Simulation summary

SiO2 (amorphous, dried, strained exposed Si, 1.4 free OH/nm²), reaction RuO4 → RuO3* + O* (opening one of the surface's Si-O bonds), 1.45 nm² cell, gas at 10 Pa; transition-state theory on optB88-vdW//r2SCAN+rVV10 (remark: r2SCAN+rVV10 missed its lab check on sticking probabilities; a higher saddle may lie on the way; an unconfirmed saddle; one patch of a glass that a learned potential made; the slab has a lower form; with estimated vibrations); log10 of the rate constant of the reaction from the adsorbed state in s⁻¹ (250 °C): 6.1
amorphous HfO2 surface bearing 6.7 OH groups per nm², reaction O-H* + HfCp2Cl2 → O-Hf(C5H5)Cl2* + CpH (HfCp2Cl2 = dichlorobis(cyclopentadienyl)hafnium) at a full inhibitor layer of bis(dimethylamino)dimethylsilane (bound by SiMe2(NMe2)2 + H* → SiC4H12N* + C2H7N; 1.7 per nm²), less one molecule per cell,, 1.19 nm² cell, gas at 10 Pa; transition-state theory on rev-vdW-DF2//r2SCAN+rVV10 (remark: not checked against measurements; from a constrained structure, not a true saddle; one patch of a glass that a learned potential made; with estimated vibrations); log10 of the rate constant of the reaction from the adsorbed state in s⁻¹ (250 °C): -10.3
amorphous Si3N4 film surface with NH2 and NH site densities of 4.3 and 4.3 nm⁻², respectively, reaction [C2H3O2]* + Mo(NtBu)2(NMe2)2 → NMe2* + [C2H3O2]Mo(NtBu)2(NMe2) (Mo(NtBu)2(NMe2)2 = bis(tert-butylimido)bis(dimethylamido)molybdenum) at a full inhibitor layer of acetic acid (bound by AcOH + NH2* → C2H3O2* + NH3; 4.3 per nm²), 1.16 nm² cell, gas at 10 Pa; transition-state theory on HSE06-D3(BJ)//r2SCAN+rVV10 (remark: not checked against measurements; an unconfirmed saddle; crowded by its periodic images; its edge-sharing tetrahedra may be unusually reactive; one patch of a glass that a learned potential made; other bonds change too; the slab has a lower form; with estimated vibrations); log10 of the rate constant of the reaction from the adsorbed state in s⁻¹ (250 °C): -14.0
amorphous Al2O3 surface bearing 7.2 OH groups per nm², reaction MoF6 → MoF5* + F* at a full inhibitor layer of (dimethylamino)trimethylsilane (bound by SiMe3(NMe2) + H* → SiC3H9* + C2H7N; 2.7 per nm²), 1.11 nm² cell, gas at 10 Pa; transition-state theory on HSE06-D3(BJ)//r2SCAN+rVV10 (remark: not checked against measurements; one patch of a glass that a learned potential made; the slab has a lower form; with estimated vibrations); log10 of the rate constant of the reaction from the adsorbed state in s⁻¹ (400 °C): -8.0